| Formula | Space group | Case | Theory | Remark | Result |
|---|---|---|---|---|---|
| freestanding ZrO2 membrane with (001) faces and 6 cation layers, derived from the monoclinic P21/c polymorph | - | biaxially strained by -1.5%, no adsorbates | r2SCAN+rVV10 | not checked against measurements | layer-resolved ECoN averaged over both slab faces, cation layer 1 from the surface 4.8; layer-resolved ECoN averaged over both slab faces, cation layer 2 from the surface 6.1; layer-resolved ECoN averaged over both slab faces, cation layer 3 from the surface 6.4 |
| gas-phase reaction SiH2(CH3)2 → Si(CH3)2 + H2 | - | - | transition-state theory on ωB97M(2)//PBE0-D3(BJ) with Lindemann falloff | the same calculation in ωB97M-V missed its lab check on main-group rates | log10 of the rate coefficient in s⁻¹ at 300 °C with N2 as bath gas at 100 Pa -12.3 |
| rock-salt MgO | - | N in an interstitial position | r2SCAN with HSE06 band edges | a lower state may be missing; the guest may have taken a host atom's site; a charge may not be stable; an unsure finite-size correction; the host's gap may be too narrow | charge-state transition level (-/3-) referenced to the VBM 6.43 eV; charge-state transition level (-/3-) under the CBM 0.10 eV |
| formation of the Co(NH2)⁺/NH2⁻ ion pair in electron collisions with free Co(NH2)2 molecules | - | - | ωB97M-V//ωB97X-D3(BJ) | not checked against measurements | thermochemical threshold Eth(0 K) 10.11 eV |
| a-SiO2 surface, OH coverage 4.1 nm⁻² | - | etch step (*O)SiF3 + CF2(g) → SiF3-CF2-*O (CF2 inserting into the Si-O back bond; once the site has reacted with 2 HF), initial first coordination shell of one Si: F at 1.56, 1.57, 1.57 Å and O at 1.60 Å, in-plane cell area 1.45 nm² | r2SCAN+rVV10 | this method missed its lab check on barriers; one patch of a glass that a learned potential made; one site of one small amorphous model; the surface is metastable, as it has a lower form | activation energy from the adsorbed state 0.65 eV; energy of the transition state relative to the isolated reactants 0.21 eV; reverse barrier 1.11 eV |
| NH2/NH-terminated a-Si3N4 (4.3 NH2 nm⁻², 4.3 NH nm⁻²) | - | Cl atom (bonded to Si; accepting an H bond from N; Cl-Si 2.08 Å; one of 2 alike) of intact adsorbed SiHCl3, at a coverage of 0.86/nm² | HSE06 ΔSCF on r2SCAN+rVV10 geometries | not checked against measurements; one small patch, and a learned potential made the glass; the surface is metastable, as it has a lower form | chemical shift ΔEb of the chlorine 2p3/2 binding energy relative to chlorine bonded to silicon in SiHCl3 vapour -2.64 eV |
| wurtzite BeO | No. 186 | Cl in an interstitial position | DFT (r2SCAN) | - | net atomic charge of Cl from Bader analysis, defect charge state +2 0.45 e |
| single F-for-O substitution in an amorphous oxide with cation composition In:Ga:Zn = 1:2:1 | - | O site originally coordinated by Ga (1.86 Å) and two In (2.06, 2.16 Å), EF at the CBM, referenced to ½F2 and ½O2 | HISS | a learned potential made the glass; not checked against measurements; one site in one model; may include the glass's own relaxation | E_f (q = +1) -0.14 eV |
| 2-atom Au nanocluster on the CH3-capped Si(111) surface, one CH3 per top Si atom | - | most stable structure located, not reacted with the substrate | rev-vdW-DF2 | the same calculation in r2SCAN+rVV10 missed its lab check; may include a change of the surface itself | Eb/n relative to isolated adatoms (positive = attractive) 1.08 eV; reaction energy for cluster(N) → cluster(N−1) + isolated adatom, all adsorbed 2.16 eV; energy per metal atom referenced to the bulk phase of the metal 1.86 eV; E_bind per atom, free-atom reference (positive = stable) 1.51 eV |
| gas-phase reaction SiBr(CH3)3 → Si(CH3)3 + Br | - | - | a collision-limit estimate on r2SCAN-D4//PBE0-D3(BJ) with Lindemann falloff | not checked against measurements | lg(k_upper / s⁻¹) at 300 °C, 100 Pa of N2 -20.4 |
| surface reaction Ta(CH3)3Cl2_ads + H_ads → Ta(CH3)3Cl_ads + HCl_ads on Al-terminated Al3Ta(110) | - | - | rev-vdW-DF2 | this method puts whole depositions too far uphill; an adsorbed state has a lower form, perhaps behind a barrier | surface reaction energy ΔE, each adsorbate in its own cell -0.54 eV |
| InGaZnO4 | P2/m | interstitial F, with its cations ordered, net spin 3 μB at charge +2 and 2 μB at charge +1, in a metastable form at charge +1 | DD-r2SCAN | the same atoms are lower as another defect; from an extrapolated curve; such values missed their lab check | lattice relaxation energy in charge state +2, starting from the relaxed structure of charge state +1 1.09 eV; Huang–Rhys factor on the q = +2 potential energy surface, starting from the q = +1 structure 39 |
| amorphous In-Zn mixed oxide with a molar In-to-Zn ratio of 1:1 | - | In atom (bonded to 6 O; 3.43 Å from the defect) at interstitial H (charge -1; as a hydroxyl; nearest metals In at 2.7 Å, In at 2.7 Å, In at 2.9 Å, In at 3.1 Å and Zn at 3.1 Å) | HSE06 on r2SCAN geometries | such values missed their lab check, which had only other elements; a learned potential made the glass; it may ionize in a larger cell; metals trap two of the electrons, and in HSE06 such forms are almost never as stable as charge +1; includes a lasting rearrangement of the glass | ¹¹⁵In quadrupolar coupling constant C_Q 157 MHz |
| polar orthorhombic (Pca21) ZrO2 with La on 12.5% of the cation sites and Nb on 12.5% of the cation sites | - | mechanically free, single Zr24La4Nb4O64 SQS, monodomain, long axis as 1, polarization as 3, sign of P taken from the fluorite reference | DFT (PBEsol) | not checked against measurements; the polar phase is strongly distorted | e33 -2.93 C m⁻²; e31 -2.36 C m⁻²; e32 -2.37 C m⁻²; e15 -0.45 C m⁻²; e24 0.73 C m⁻² |
| [Co(OH)(H2O)5]⁺ cation in water | - | octahedral structure, 2S + 1 = 4 | B3LYP-D4/C-PCM with no outer waters | - | length of the O–H bond to the most positive H atom 0.971 Å; zero-point energy 350.6 kJ mol⁻¹; cobalt coordination number (CN) 6 |
| gaseous SeCl(SH)⁺ | - | doublet, cation of: chloro(sulfanyl)selenium | ωB97X-D3(BJ) | - | ZPVE 0.309 eV |